{"formula": "an isolated pair of neutral Zr atoms", "case": "lowest electronic state found, relative to the separate atoms", "xc": "scalar-relativistic Hartree-Fock", "remark": "not checked against measurements; the basis may hold a barely bound electron too tightly", "interaction energy at a separation of 0.35 Å [eV]": 6605.7}
{"formula": "isolated neutral Se–Te atom pair", "case": "pair energy minus the sum of the isolated-atom energies, lowest state found", "xc": "scalar-relativistic r²SCAN", "remark": "not checked against measurements", "interaction energy at a separation of 2.2 Å [eV]": -3.191}
{"formula": "isolated neutral Be–Cs atom pair", "case": "pair energy minus the sum of the isolated-atom energies, lowest state found", "xc": "scalar-relativistic CCSD(T)", "remark": "not checked against measurements", "interaction energy at a separation of 0.9 Å [eV]": 88.01, "interaction energy at a separation of 1 Å [eV]": 61.98, "interaction energy at a separation of 1.1 Å [eV]": 43.95, "interaction energy at a separation of 1.2 Å [eV]": 31.14, "interaction energy at a separation of 1.3 Å [eV]": 22.09, "interaction energy at a separation of 1.4 Å [eV]": 15.80}
{"formula": "isolated neutral Na–Mo atom pair", "case": "pair energy minus the sum of the isolated-atom energies, lowest state found", "xc": "scalar-relativistic ωB97M-V", "remark": "not checked against measurements", "interaction energy at a separation of 0.5 Å [eV]": 935.4, "interaction energy at a separation of 0.6 Å [eV]": 514.5, "interaction energy at a separation of 0.7 Å [eV]": 299.5, "interaction energy at a separation of 0.8 Å [eV]": 187.4, "interaction energy at a separation of 0.9 Å [eV]": 124.2, "interaction energy at a separation of 1 Å [eV]": 84.27}
{"formula": "isolated neutral Ti–Pt atom pair", "case": "pair energy minus the sum of the isolated-atom energies, lowest state found", "xc": "scalar-relativistic MP2", "remark": "not checked against measurements; lacks spin-orbit coupling, which matters here", "interaction energy at a separation of 1 Å [eV]": 139.2, "interaction energy at a separation of 1.1 Å [eV]": 83.11, "interaction energy at a separation of 1.2 Å [eV]": 48.68, "interaction energy at a separation of 1.3 Å [eV]": 27.47, "interaction energy at a separation of 2 Å [eV]": -4.518}
{"formula": "an isolated pair of neutral Ar and Ca atoms", "case": "lowest electronic state found, relative to the separate atoms", "xc": "scalar-relativistic r²SCAN", "remark": "not checked against measurements", "interaction energy at a separation of 1.1 Å [eV]": 65.94, "interaction energy at a separation of 1.2 Å [eV]": 47.65, "interaction energy at a separation of 1.3 Å [eV]": 34.06, "interaction energy at a separation of 1.4 Å [eV]": 24.45, "interaction energy at a separation of 1.5 Å [eV]": 17.49, "interaction energy at a separation of 1.6 Å [eV]": 12.42}
{"formula": "isolated neutral S–Ar atom pair", "case": "pair energy minus the sum of the isolated-atom energies, lowest state found", "xc": "scalar-relativistic r²SCAN", "remark": "not checked against measurements", "interaction energy at a separation of 1.6 Å [eV]": 5.562, "interaction energy at a separation of 1.8 Å [eV]": 2.650, "interaction energy at a separation of 2 Å [eV]": 1.640, "interaction energy at a separation of 2.2 Å [eV]": 1.389, "interaction energy at a separation of 2.4 Å [eV]": 0.715, "interaction energy at a separation of 2.6 Å [eV]": 0.337}
{"formula": "isolated neutral In–Ta atom pair", "case": "pair energy minus the sum of the isolated-atom energies, lowest state found", "xc": "scalar-relativistic LDA", "remark": "not checked against measurements", "interaction energy at a separation of 0.9 Å [eV]": 422.2, "interaction energy at a separation of 1 Å [eV]": 264.0}
{"formula": "isolated neutral Si–Sr atom pair", "case": "pair energy minus the sum of the isolated-atom energies, lowest state found", "xc": "scalar-relativistic PBE0", "remark": "not checked against measurements", "interaction energy at a separation of 0.5 Å [eV]": 1090.0, "interaction energy at a separation of 0.6 Å [eV]": 613.3, "interaction energy at a separation of 0.7 Å [eV]": 373.2, "interaction energy at a separation of 0.8 Å [eV]": 243.7, "interaction energy at a separation of 0.9 Å [eV]": 166.2, "interaction energy at a separation of 1 Å [eV]": 114.8}
{"formula": "isolated neutral Mg–Re atom pair", "case": "pair energy minus the sum of the isolated-atom energies, lowest state found", "xc": "scalar-relativistic PBE0", "remark": "not checked against measurements; lacks spin-orbit coupling, which matters here", "interaction energy at a separation of 2.6 Å [eV]": 0.065}
{"formula": "an isolated pair of neutral O and Cl atoms", "case": "lowest electronic state found, relative to the separate atoms", "xc": "scalar-relativistic MP2", "remark": "not checked against measurements", "interaction energy at a separation of 0.35 Å [eV]": 907.4, "interaction energy at a separation of 0.4 Å [eV]": 651.2, "interaction energy at a separation of 0.45 Å [eV]": 485.0, "interaction energy at a separation of 0.5 Å [eV]": 372.4, "interaction energy at a separation of 0.6 Å [eV]": 224.8, "interaction energy at a separation of 0.7 Å [eV]": 126.3}
{"formula": "isolated neutral Nb–La atom pair", "case": "pair energy minus the sum of the isolated-atom energies, lowest state found", "xc": "scalar-relativistic PBE0", "remark": "not checked against measurements", "interaction energy at a separation of 1.4 Å [eV]": 44.23, "interaction energy at a separation of 1.5 Å [eV]": 26.69, "interaction energy at a separation of 1.6 Å [eV]": 15.22, "interaction energy at a separation of 1.8 Å [eV]": 3.008, "interaction energy at a separation of 2 Å [eV]": -1.493, "interaction energy at a separation of 2.2 Å [eV]": -2.727}